Calculated properties

With GGA-PBEsol, we obtain for ordered ZnTe0.25Se0.75 (space group #215) a hole eff. mass (directional harmonic avg.) of 0.196 mₑ, a modulus of rigidity (Hill average) of 27.50 GPa, a Hill-averaged Young's modulus of 71.70 GPa, a highest Γ-point phonon frequency of the simulation cell of 205.3 cm-1, an energy relative to the composition-weighted average of ZnSe and ZnTe in their F-43m forms of 17.71 meV/atom and a ν_VRH of 0.303.